Relaxed structures from a DFT study of an Al vacancy near the interface of Al2O3 on Al0.25Ga0.75N(0001)

They can include metastable forms and reference structures, such as a clean host or a free molecule. Learned potentials proposed many of the starting structures, and made any amorphous part.

A periodic cell (Al70Ga56H4N75O79, charge +2, net moment 1 μB), relaxed in r2SCAN:
284
Lattice="11.4785 0 0 -0.4415 11.47 0 -0.3357 -0.4538 23.5157" pbc="T T T"
N 2.53 4.049 0.046
N 8.732 2.421 0.143
N 10.945 4.818 0.1
N 7.847 5.529 0.06
N 0.838 10.139 0.116
N 0.357 1.696 0.16
Ga 2.215 2.209 0.186
N 4.702 6.335 0.209
N 6.919 8.62 0.187
N 6.557 0.167 0.255
N 1.739 7.112 0.28
N 10.05 7.869 0.327
N 3.918 9.398 0.312
N 9.125 10.943 0.325
Al 5.239 1.499 0.721
Ga 10.472 3.039 0.721
Ga 7.354 3.752 0.667
Ga 4.334 4.494 0.707
Ga 1.21 5.285 0.75
Ga 9.569 6.026 0.796
Ga 6.544 6.791 0.767
Ga 0.357 8.381 0.846
Ga 2.576 10.73 0.832
Ga 10.95 11.342 0.8
Al 8.279 0.736 0.863
Al 3.482 7.622 0.858
Ga 8.666 9.11 0.885
Al 5.671 9.873 0.859
N 5.388 1.465 2.549
N 8.282 0.678 2.748
N 10.558 2.974 2.688
N 7.422 3.774 2.666
N 4.322 4.514 2.679
N 1.234 5.332 2.728
N 6.528 6.815 2.726
N 5.663 9.911 2.745
N 10.937 11.351 2.747
N 9.627 6.019 2.756
N 3.386 7.626 2.75
N 0.387 8.33 2.792
N 8.719 9.08 2.806
N 2.527 10.853 2.971
Al 6.499 0.224 3.295
Ga 8.686 2.482 3.334
Ga 5.643 3.159 3.265
Ga 4.774 6.339 3.34
Ga 2.638 4.3 3.437
Ga 10.943 4.758 3.388
Ga 7.837 5.518 3.352
Al 1.674 7.101 3.381
Ga 10.055 7.802 3.385
Ga 6.944 8.592 3.404
Ga 3.909 9.424 3.411
Ga 9.115 10.859 3.399
Ga 0.093 1.59 3.478
Ga 0.744 10.1 3.461
N 2.908 0.679 3.638
N 3.258 0.723 5.051
N 6.507 0.145 5.206
N 5.614 3.187 5.233
N 0.259 1.687 5.343
N 8.764 2.46 5.291
N 2.524 3.93 5.272
N 10.91 4.683 5.335
N 7.789 5.523 5.303
N 4.777 6.281 5.292
N 1.647 6.999 5.27
N 10.008 7.809 5.331
N 6.971 8.541 5.35
N 3.833 9.337 5.332
N 9.148 10.814 5.346
N 0.766 10.068 5.378
Ga 5.16 1.389 5.783
Ga 8.259 0.664 5.922
Ga 2.058 2.14 5.905
Ga 7.388 3.711 5.904
Ga 4.336 4.475 5.897
Ga 9.573 6.004 5.93
Al 6.515 6.786 5.909
Ga 3.418 7.533 5.933
Al 8.71 9.058 5.942
Ga 5.629 9.848 5.926
Al 2.5 10.505 5.945
Al 10.456 2.957 5.975
Ga 1.181 5.236 5.977
Ga 0.305 8.267 5.968
Ga 10.902 11.326 6.018
N 5.103 1.41 7.752
N 4.246 4.47 7.814
N 6.513 6.783 7.789
N 8.735 9.074 7.829
N 2.539 10.576 7.817
N -0.085 -0.078 7.942
N 8.258 0.686 7.871
N 2.04 2.194 7.865
N 10.473 2.883 7.862
N 7.412 3.67 7.852
N 1.232 5.194 7.922
N 9.595 5.985 7.862
N 3.412 7.592 7.87
N 0.326 8.28 7.9
N 5.567 9.849 7.86
Ga 5.601 3.193 8.412
Ga 4.744 6.274 8.422
Ga 6.945 8.592 8.449
Ga 6.465 0.175 8.474
Ga 3.372 0.892 8.5
Al 0.307 1.666 8.547
Al 8.721 2.423 8.47
Al 2.555 3.938 8.472
Ga 10.88 4.699 8.524
Ga 7.814 5.496 8.471
Ga 1.663 7.025 8.526
Ga 10.031 7.766 8.526
Al 3.84 9.349 8.475
Ga 9.157 10.861 8.521
Ga 0.781 10.061 8.56
N 8.759 2.442 10.348
N 5.584 3.243 10.345
N 4.752 6.256 10.331
N 6.429 0.193 10.43
N 2.635 3.953 10.373
N 7.794 5.513 10.414
N 6.921 8.677 10.374
N 3.834 9.395 10.363
N 3.346 0.872 10.46
N 0.289 1.667 10.485
N 10.861 4.678 10.481
N 1.678 7.007 10.485
N 10.041 7.739 10.461
N 0.831 10.025 10.509
N 9.19 10.869 10.456
Ga 7.385 3.692 10.911
Ga 1.222 5.177 10.896
Ga 5.102 1.496 11.025
Al 4.369 4.537 10.978
Ga 6.487 6.843 10.968
Ga 3.481 7.578 10.979
Ga 8.727 9.09 11.013
Al 5.578 9.893 10.978
Ga 8.244 0.664 11.069
Ga 2.067 2.209 11.072
Al 10.441 2.911 11.051
Al 2.537 10.582 11.115
Ga -0.081 -0.199 11.195
Ga 9.521 5.989 11.183
Ga 0.321 8.235 11.156
H 8.229 0.648 12.602
O 7.33 3.356 12.742
O 4.74 4.753 12.733
O 1.166 4.984 12.721
O 6.597 7.33 12.727
O 5.335 9.899 12.716
O 4.721 2.023 12.836
O 3.873 7.467 12.775
O 9.066 8.954 12.828
O 10.398 2.97 12.872
O 2.591 10.794 12.905
O 1.858 2.416 12.983
O 8.999 6.097 13.009
O 0.233 7.871 13.048
O -0.25 10.733 12.994
Al 5.689 3.383 13.62
Al 8.156 7.639 13.56
Al 0.503 3.564 13.673
Al 5.321 8.285 13.691
Al 8.754 2.855 13.755
Al 3.993 6.019 13.799
Al 0.841 6.371 13.784
Al 4.175 10.734 13.819
Al 3.309 2.172 13.982
Al 10.574 9.19 13.955
Al 1.143 11.162 14.188
O 8.695 1.28 14.615
O -0.361 5.346 14.594
O 2.41 6.164 14.652
O 5.548 0.405 14.803
O 4.141 3.548 14.833
Al 9.338 5.701 14.797
O 6.966 8.559 14.752
O 5.101 6.765 14.92
O 4.244 9.304 14.851
O 3.097 0.704 15.001
O 9.609 7.599 14.984
O 0.448 0.802 15.076
O 6.69 2.917 15.078
O 9.032 3.951 15.062
O 0.758 9.65 15.113
O 9.481 10.196 15.123
Al 10.172 0.451 15.263
Al 7.048 1.087 15.425
O 0.867 3.359 15.405
O 7.532 5.855 15.523
Al 8.001 9.55 15.839
Al 6.514 7.235 16.005
Al 7.499 4.143 16.178
Al 4.513 0.768 16.34
Al -0.108 4.754 16.331
Al 2.358 6.363 16.416
O 7.268 11.02 16.405
Al 4.036 9.038 16.54
Al 0.56 1.944 16.556
Al 4.349 3.877 16.574
O 2.525 8.11 16.735
O 10.316 1.301 16.785
O 9.754 5.701 16.825
Al 1.002 9.122 16.764
O 0.742 6.161 16.873
Al 9.657 7.486 16.897
O 6.147 1.352 17.028
O 7.996 8.181 16.983
O 3.816 2.286 17.132
O 5.925 4.435 17.222
O 5.321 7.967 17.212
O 3.251 5.114 17.303
O 10.821 8.789 17.294
O 3.955 10.672 17.285
O -0.19 3.433 17.561
O 8.483 3.718 17.673
Al 7.158 0.303 17.922
Al 9.596 2.395 17.95
O 1.528 1.377 18.03
O 1.578 9.832 18.358
Al 9.078 5.267 18.552
O 8.48 1.113 18.652
Al 3.264 2.25 18.803
O 9.735 7.139 18.869
Al 5.076 7.605 18.927
Al 5.89 4.567 19.037
Al 10.29 9.225 18.959
Al 1.517 -0.067 19.09
O 5.909 10.709 19.077
Al 2.934 5.271 19.216
O 8.699 10.03 19.233
Al 4.1 10.567 19.178
O -0.627 10.945 19.17
Al 0.26 3.37 19.334
O 2.116 3.614 19.317
O 4.656 5.946 19.294
O 1.682 6.592 19.348
O 3.744 8.742 19.256
O 3.426 0.538 19.477
O 10.54 2.078 19.482
O 4.781 3.217 19.545
O 10.636 4.858 19.523
Al 1.951 8.391 19.524
Al 9.844 0.401 19.556
O 7.524 5.152 19.569
Al -0.178 6.602 19.688
Al 7.116 9.612 19.714
O 6.489 8.024 19.818
O 0.126 8.462 19.96
O 1.593 -0.316 21.021
O 6.714 2.011 21.206
O 0.511 3.517 21.229
O 3.039 5.132 21.163
O 4.012 10.534 21.184
O 9.312 0.551 21.297
Al 3.232 0.376 21.445
O 3.373 2.216 21.433
Al 5.241 2.89 21.413
O 5.788 4.724 21.425
O 2.05 8.611 21.362
O 8.917 3.793 21.47
Al 7.584 5.082 21.492
O 10.834 6.317 21.464
O 7.247 9.695 21.49
Al 2.237 3.624 21.576
O 8.027 6.875 21.607
O 4.815 7.611 21.634
Al 0.486 9.543 21.631
Al 8.332 2.058 21.748
Al 10.571 4.496 21.67
O 10.057 9.228 21.661
Al 4.471 5.865 21.849
Al 6.625 8.022 21.75
Al 3.66 8.961 21.936
Al 9.639 7.485 22.009
Al 8.755 10.414 22.015
H 6.268 -0.345 22.748
H -0.126 1.171 22.66
H 1.381 6.695 22.773
N 3.197 0.452 23.501
N 5.248 2.772 23.499

A periodic cell (Al70Ga56H4N75O79, charge +1), relaxed in r2SCAN:
284
Lattice="11.4785 0 0 -0.4415 11.47 0 -0.3357 -0.4538 23.5157" pbc="T T T"
N 5.568 3.224 0.005
N 3.463 0.976 0.08
N 8.704 2.429 0.136
N 2.508 4.059 0.104
N 10.929 4.834 0.092
N 7.831 5.533 0.059
N 0.831 10.154 0.126
N 0.343 1.73 0.205
N 4.692 6.334 0.21
N 6.911 8.626 0.198
N 6.533 0.18 0.281
N 1.724 7.131 0.277
N 10.044 7.884 0.331
N 3.908 9.403 0.32
N 9.12 10.957 0.336
Al 5.194 1.504 0.737
Ga 2.151 2.273 0.746
Ga 10.445 3.052 0.724
Ga 7.334 3.755 0.672
Ga 4.312 4.496 0.742
Ga 1.19 5.307 0.781
Ga 9.556 6.036 0.792
Ga 6.527 6.791 0.776
Ga 2.575 10.748 0.829
Ga 10.953 11.385 0.808
Al 8.269 0.749 0.867
Al 3.469 7.616 0.856
Ga 0.353 8.399 0.854
Ga 8.663 9.127 0.895
Al 5.661 9.874 0.868
N 5.357 1.435 2.595
N 8.27 0.684 2.75
N 10.485 3.003 2.68
N 7.388 3.76 2.673
N 4.252 4.464 2.702
N 1.209 5.338 2.735
N 6.496 6.805 2.735
N 3.382 7.591 2.745
N -0.037 -0.034 2.755
N 9.597 6.045 2.75
N 0.409 8.35 2.802
N 8.733 9.118 2.816
N 5.659 9.898 2.756
N 2.619 10.844 3.008
Ga 2.455 3.893 3.241
Al 6.519 0.198 3.314
Ga 0.415 1.803 3.291
Ga 8.71 2.488 3.328
Ga 5.611 3.173 3.272
Ga 7.818 5.514 3.342
Ga 4.724 6.258 3.335
Ga 10.925 4.772 3.354
Al 1.675 7.051 3.379
Ga 10.059 7.819 3.376
Ga 6.959 8.579 3.4
Ga 3.935 9.33 3.425
Ga 9.178 10.923 3.385
Ga 0.734 10.127 3.466
N 3.236 0.612 3.623
N 3.35 0.63 5.006
N 6.516 0.133 5.221
N 5.623 3.178 5.243
N 2.534 3.912 5.222
N 0.315 1.697 5.266
N 8.772 2.454 5.293
N 10.913 4.684 5.316
N 7.799 5.519 5.299
N 4.789 6.263 5.292
N 1.657 6.996 5.273
N 10.021 7.809 5.325
N 6.991 8.533 5.35
N 3.865 9.293 5.342
N 9.171 10.821 5.337
N 0.788 10.07 5.376
Ga 5.219 1.401 5.829
Ga 8.285 0.662 5.913
Ga 2.061 2.179 5.895
Al 10.49 2.94 5.921
Ga 7.404 3.71 5.896
Ga 4.304 4.461 5.851
Ga 1.208 5.209 5.922
Ga 9.588 5.997 5.912
Al 6.522 6.775 5.899
Ga 3.428 7.495 5.933
Al 8.731 9.063 5.927
Ga 5.649 9.828 5.932
Al 2.531 10.454 5.94
Ga 11.374 -0.1 5.966
Ga 0.319 8.26 5.955
N 5.125 1.402 7.773
N 10.493 2.872 7.832
N 7.424 3.666 7.848
N 4.254 4.461 7.795
N 6.524 6.778 7.785
N 8.748 9.071 7.82
N 2.559 10.564 7.809
N -0.066 -0.077 7.912
N 8.272 0.68 7.867
N 2.063 2.179 7.86
N 1.246 5.183 7.897
N 9.607 5.981 7.852
N 3.424 7.58 7.873
N 0.338 8.275 7.891
N 5.581 9.842 7.866
Al 8.74 2.421 8.449
Ga 5.61 3.2 8.405
Ga 4.755 6.259 8.41
Ga 6.961 8.583 8.444
Ga 6.488 0.164 8.481
Ga 3.386 0.879 8.496
Al 0.321 1.66 8.528
Al 2.568 3.934 8.456
Ga 10.898 4.689 8.494
Ga 7.828 5.492 8.461
Ga 1.671 7.01 8.508
Ga 10.043 7.76 8.511
Al 3.855 9.335 8.474
Ga 0.79 10.059 8.539
Ga 9.181 10.857 8.498
N 8.771 2.44 10.332
N 5.592 3.24 10.342
N 4.761 6.25 10.325
N 6.443 0.187 10.436
N 2.644 3.948 10.364
N 7.803 5.509 10.408
N 6.931 8.672 10.372
N 3.845 9.388 10.362
N 9.205 10.863 10.438
N 3.358 0.865 10.457
N 0.299 1.663 10.472
N 10.869 4.672 10.463
N 1.685 7 10.475
N 10.051 7.734 10.452
N 0.842 10.021 10.495
Ga 7.395 3.686 10.901
Ga 1.228 5.171 10.884
Ga 5.112 1.493 11.022
Al 10.451 2.908 11.038
Al 4.375 4.533 10.973
Ga 6.496 6.838 10.963
Ga 3.488 7.569 10.971
Ga 8.739 9.086 11.002
Al 5.587 9.887 10.981
Ga 8.265 0.661 11.056
Ga 2.075 2.205 11.062
Ga 0.331 8.23 11.143
Al 2.545 10.575 11.11
Ga -0.07 -0.204 11.181
Ga 9.53 5.985 11.173
H 8.271 0.649 12.589
O 7.33 3.347 12.734
O 4.742 4.753 12.73
O 1.167 4.983 12.713
O 6.595 7.328 12.724
O 5.333 9.9 12.719
O 4.721 2.022 12.833
O 3.874 7.465 12.77
O 9.065 8.951 12.819
O 10.4 2.968 12.861
O 2.59 10.786 12.9
O 1.861 2.416 12.975
O 9.001 6.097 13.002
O 0.235 7.869 13.04
O -0.248 10.723 12.982
Al 5.688 3.381 13.617
Al 8.154 7.637 13.557
Al 8.754 2.853 13.746
Al 0.505 3.563 13.666
Al 5.319 8.285 13.694
Al 3.992 6.018 13.798
Al 0.841 6.369 13.778
Al 4.169 10.735 13.824
Al 3.308 2.173 13.981
Al 10.57 9.185 13.95
Al 1.136 11.16 14.182
O 8.684 1.278 14.609
O -0.361 5.344 14.586
O 2.408 6.169 14.649
O 6.961 8.56 14.749
O 5.542 0.407 14.808
O 4.139 3.551 14.83
Al 9.338 5.702 14.796
O 5.098 6.768 14.919
O 4.242 9.307 14.859
O 3.093 0.698 14.992
O 9.608 7.602 14.978
O 0.435 0.806 15.055
O 6.684 2.92 15.077
O 9.025 3.951 15.051
O 0.749 9.652 15.114
O 9.47 10.197 15.113
Al 10.163 0.451 15.254
Al 7.042 1.091 15.431
O 0.869 3.358 15.397
O 7.526 5.859 15.515
Al 7.994 9.552 15.839
Al 6.508 7.237 16.011
Al 7.493 4.147 16.177
Al 4.507 0.771 16.348
Al -0.107 4.754 16.327
Al 2.359 6.372 16.417
O 7.258 11.018 16.412
Al 0.551 1.94 16.547
Al 4.344 3.884 16.576
Al 4.031 9.051 16.552
O 2.519 8.12 16.735
O 10.305 1.299 16.772
O 9.75 5.702 16.81
Al 0.993 9.13 16.77
O 0.739 6.165 16.865
Al 9.653 7.486 16.901
O 6.145 1.356 17.031
O 7.988 8.176 16.975
O 3.811 2.288 17.124
O 5.923 4.446 17.221
O 5.31 7.97 17.222
O 3.263 5.132 17.292
O 10.808 8.798 17.292
O 3.949 10.681 17.298
O -0.209 3.429 17.547
O 8.479 3.721 17.667
Al 7.151 0.307 17.933
Al 9.601 2.401 17.944
O 1.511 1.351 17.993
O 1.564 9.831 18.365
O 8.48 1.12 18.646
Al 9.072 5.268 18.55
Al 3.254 2.26 18.801
O 9.724 7.135 18.854
Al 5.055 7.617 18.943
Al 5.877 4.579 19.043
Al 10.28 9.236 18.961
Al 1.515 -0.057 19.098
O 5.892 10.731 19.103
O 2.094 3.617 19.224
Al 2.917 5.25 19.238
O 8.682 10.032 19.225
Al 4.074 10.599 19.216
O -0.636 10.951 19.177
Al 0.266 3.382 19.33
O 4.635 5.957 19.309
O 3.733 8.766 19.282
O 1.677 6.593 19.358
O 3.388 0.553 19.478
O 10.544 2.084 19.476
O 4.767 3.23 19.527
O 10.633 4.863 19.505
Al 1.935 8.395 19.537
Al 9.839 0.414 19.563
O 7.515 5.161 19.564
Al -0.189 6.603 19.689
Al 7.103 9.628 19.733
O 6.471 8.041 19.828
O 0.109 8.46 19.957
O 1.566 -0.304 21.039
O 6.695 2.026 21.195
O 0.523 3.538 21.218
O 3.024 5.078 21.176
O 3.958 10.576 21.232
O 9.284 0.556 21.29
O 3.385 2.234 21.437
Al 5.213 2.891 21.413
O 5.776 4.725 21.418
O 2.03 8.619 21.369
O 8.909 3.797 21.461
Al 7.573 5.085 21.498
O 10.812 6.32 21.456
O 7.241 9.701 21.506
Al 3.161 0.424 21.552
O 8.014 6.882 21.609
O 4.794 7.614 21.64
Al 0.472 9.56 21.65
Al 2.217 3.588 21.725
Al 10.57 4.495 21.68
O 10.046 9.238 21.663
Al 8.311 2.067 21.75
Al 4.447 5.856 21.849
Al 6.61 8.026 21.764
Al 3.641 8.974 21.944
Al 9.628 7.492 22.015
Al 8.75 10.428 22.03
H 0.043 1.254 22.698
H 6.237 -0.319 22.773
H 1.358 6.704 22.771

A periodic cell (Al70Ga56H4N75O79, charge +1), relaxed in r2SCAN:
284
Lattice="11.4785 0 0 -0.4415 11.47 0 -0.3357 -0.4538 23.5157" pbc="T T T"
N 3.493 0.893 0.011
N 5.582 3.198 0.007
N 0.794 10.094 0.043
N 8.718 2.401 0.142
N 2.531 4.014 0.095
N 10.947 4.798 0.105
N 7.844 5.501 0.062
N 0.343 1.68 0.162
N 4.712 6.295 0.198
N 6.922 8.594 0.182
N 3.953 9.332 0.234
N 6.547 0.155 0.272
N 1.735 7.089 0.274
N 10.04 7.846 0.322
N 9.114 10.921 0.323
Al 5.199 1.468 0.632
Ga 2.175 2.186 0.642
Ga 10.471 3.011 0.73
Ga 7.351 3.728 0.666
Ga 4.32 4.468 0.745
Ga 2.565 10.625 0.696
Ga 1.217 5.26 0.786
Ga 9.57 6.003 0.798
Ga 6.54 6.765 0.771
Al 3.487 7.578 0.833
Ga 0.351 8.357 0.839
Al 5.667 9.838 0.842
Ga 10.953 11.341 0.789
Al 8.284 0.72 0.863
Ga 8.666 9.092 0.89
N 5.439 1.477 2.553
N 1.946 2.353 2.585
N 2.479 10.419 2.63
N 8.249 0.68 2.75
N 10.5 2.976 2.694
N 7.402 3.738 2.677
N 4.31 4.494 2.716
N 1.23 5.32 2.749
N 6.52 6.798 2.732
N 3.399 7.554 2.729
N 5.661 9.89 2.74
N 10.937 11.371 2.743
N 9.609 6.012 2.757
N 0.378 8.302 2.788
N 8.719 9.088 2.812
Ga 8.721 2.477 3.349
Ga 5.642 3.239 3.331
Al 6.541 0.145 3.36
Ga 0.309 1.681 3.375
Ga 2.554 4.023 3.358
Ga 10.945 4.75 3.376
Ga 7.833 5.511 3.356
Ga 4.757 6.284 3.35
Al 1.677 7.055 3.374
Ga 10.055 7.799 3.381
Ga 6.954 8.57 3.405
Ga 3.906 9.338 3.37
Ga 0.748 10.106 3.422
Ga 9.158 10.88 3.393
N 6.521 0.169 5.245
N 0.299 1.717 5.319
N 8.775 2.473 5.309
N 5.641 3.218 5.277
N 2.539 3.98 5.298
N 10.923 4.702 5.337
N 7.807 5.544 5.309
N 4.792 6.307 5.308
N 1.66 7.037 5.272
N 10.026 7.834 5.332
N 3.839 9.377 5.306
N 9.17 10.835 5.345
N 6.983 8.56 5.356
N 0.81 10.119 5.352
N 3.395 0.889 5.578
Ga 8.291 0.678 5.936
Ga 5.22 1.442 5.916
Ga 7.418 3.738 5.924
Ga 4.315 4.505 5.905
Ga 9.6 6.022 5.926
Al 6.527 6.803 5.915
Ga 3.426 7.563 5.926
Ga 0.332 8.311 5.948
Al 8.729 9.081 5.938
Ga 5.631 9.86 5.935
Ga 11.379 -0.086 5.984
Ga 2.05 2.231 5.981
Al 10.49 2.961 5.956
Ga 1.211 5.261 5.958
Al 2.528 10.558 5.969
N 4.266 4.492 7.838
N 6.531 6.804 7.799
N 8.751 9.095 7.83
N -0.062 -0.053 7.932
N 8.283 0.703 7.889
N 5.164 1.444 7.867
N 2.043 2.235 7.949
N 10.492 2.902 7.862
N 7.436 3.697 7.872
N 1.248 5.225 7.928
N 9.615 6.008 7.865
N 3.431 7.618 7.872
N 0.342 8.311 7.891
N 5.582 9.871 7.873
N 2.558 10.587 7.856
Ga 4.759 6.297 8.426
Ga 6.505 0.185 8.519
Ga 3.389 0.919 8.521
Al 8.745 2.446 8.475
Ga 5.628 3.24 8.455
Al 2.569 3.976 8.499
Ga 10.903 4.718 8.516
Ga 7.838 5.522 8.478
Ga 1.676 7.051 8.52
Ga 10.052 7.788 8.518
Ga 6.963 8.612 8.453
Al 3.86 9.366 8.495
Ga 9.189 10.879 8.516
Al 0.317 1.687 8.566
Ga 0.792 10.086 8.562
N 4.767 6.278 10.34
N 8.776 2.463 10.356
N 5.604 3.27 10.384
N 2.653 3.981 10.401
N 7.811 5.534 10.422
N 6.937 8.694 10.382
N 3.855 9.41 10.382
N 6.458 0.203 10.473
N 3.365 0.889 10.486
N 0.299 1.68 10.506
N 10.875 4.694 10.484
N 1.691 7.029 10.488
N 10.06 7.757 10.46
N 0.845 10.043 10.516
N 9.211 10.881 10.457
Ga 7.406 3.713 10.929
Ga 1.233 5.2 10.902
Ga 5.121 1.513 11.041
Al 4.384 4.562 10.998
Ga 6.502 6.86 10.971
Ga 3.493 7.593 10.99
Ga 8.745 9.104 11.014
Al 5.596 9.903 11.003
Ga 8.277 0.682 11.08
Ga 2.082 2.229 11.079
Al 10.456 2.929 11.059
Al 2.551 10.597 11.123
Ga -0.066 -0.184 11.203
Ga 9.539 6.007 11.184
Ga 0.336 8.253 11.159
H 8.303 0.679 12.613
O 1.169 4.994 12.728
O 6.601 7.338 12.734
O 5.342 9.902 12.739
O 7.341 3.363 12.758
O 4.752 4.767 12.752
O 3.874 7.473 12.788
O 9.069 8.957 12.832
O 4.733 2.028 12.854
O 10.408 2.978 12.88
O 2.593 10.786 12.915
O 1.869 2.427 12.994
O 9.006 6.103 13.011
O -0.246 10.728 13
O 0.236 7.875 13.054
Al 5.695 3.391 13.632
Al 8.159 7.642 13.567
Al 0.514 3.57 13.68
Al 5.324 8.286 13.706
Al 8.764 2.849 13.759
Al 3.992 6.025 13.813
Al 0.841 6.376 13.793
Al 4.171 10.733 13.837
Al 3.317 2.174 13.994
Al 10.576 9.19 13.96
Al 1.144 11.159 14.194
O 8.693 1.279 14.629
O -0.359 5.347 14.601
O 2.409 6.17 14.663
O 5.549 0.401 14.818
O 4.144 3.554 14.84
Al 9.339 5.699 14.799
O 6.968 8.559 14.762
O 5.105 6.769 14.928
O 4.242 9.302 14.869
O 3.099 0.696 15.002
O 9.609 7.598 14.989
O 0.442 0.804 15.067
O 6.689 2.914 15.09
O 9.035 3.949 15.064
O 0.755 9.65 15.123
O 9.478 10.191 15.127
Al 10.17 0.445 15.267
Al 7.048 1.087 15.441
O 0.87 3.357 15.41
O 7.531 5.852 15.522
Al 8.002 9.547 15.852
Al 6.515 7.232 16.016
Al 7.502 4.14 16.184
Al -0.111 4.744 16.337
Al 4.514 0.76 16.353
Al 2.356 6.356 16.43
O 7.268 11.015 16.419
Al 0.556 1.932 16.556
Al 4.352 3.873 16.583
Al 4.033 9.032 16.558
O 2.519 8.104 16.746
O 10.314 1.282 16.79
O 9.751 5.694 16.824
Al 0.995 9.118 16.774
O 0.739 6.149 16.884
Al 9.654 7.476 16.905
O 6.148 1.347 17.042
O 7.993 8.17 16.986
O 3.815 2.277 17.123
O 5.931 4.434 17.223
O 5.316 7.954 17.224
O 3.266 5.117 17.298
O 10.813 8.781 17.299
O 3.952 10.666 17.298
O -0.206 3.415 17.556
O 8.486 3.706 17.672
Al 7.159 0.299 17.939
O 1.52 1.335 18
Al 9.607 2.388 17.955
O 1.575 9.815 18.363
Al 9.078 5.253 18.555
O 8.482 1.115 18.66
Al 3.253 2.237 18.795
O 9.729 7.127 18.869
Al 5.071 7.585 18.942
Al 5.89 4.554 19.041
Al 10.27 9.205 18.971
Al 1.513 -0.081 19.095
O 5.898 10.71 19.091
O 2.103 3.596 19.226
Al 2.926 5.228 19.236
O 8.679 10.025 19.209
Al 4.085 10.574 19.203
O -0.635 10.922 19.177
Al 0.273 3.364 19.336
O 4.649 5.925 19.305
O 3.747 8.735 19.273
O 1.686 6.568 19.357
O 3.401 0.533 19.475
O 10.555 2.062 19.485
O 4.784 3.198 19.52
O 10.637 4.845 19.508
Al 1.948 8.37 19.517
Al 9.844 0.391 19.559
O 7.526 5.133 19.569
Al -0.178 6.579 19.69
Al 7.105 9.605 19.716
O 6.501 8.009 19.803
O 0.121 8.438 19.951
O 1.578 -0.339 21.015
O 6.704 1.986 21.209
O 0.536 3.521 21.219
O 3.039 5.052 21.168
O 3.987 10.537 21.189
O 9.291 0.526 21.29
O 2.047 8.592 21.342
O 3.402 2.206 21.429
Al 5.223 2.861 21.384
O 5.792 4.681 21.413
Al 3.184 0.382 21.501
O 8.923 3.767 21.467
Al 7.586 5.05 21.496
O 10.825 6.294 21.46
O 7.225 9.678 21.492
O 8.018 6.842 21.603
O 4.826 7.558 21.593
O 10.013 9.195 21.614
Al 0.464 9.515 21.603
Al 2.234 3.565 21.72
Al 10.584 4.469 21.693
Al 6.625 7.99 21.744
Al 8.325 2.036 21.752
Al 4.468 5.815 21.839
Al 3.675 8.921 21.878
Al 9.627 7.459 22.007
Al 8.74 10.393 22.016
H -0.029 1.193 22.656
H 6.268 -0.35 22.763
H 1.364 6.659 22.768
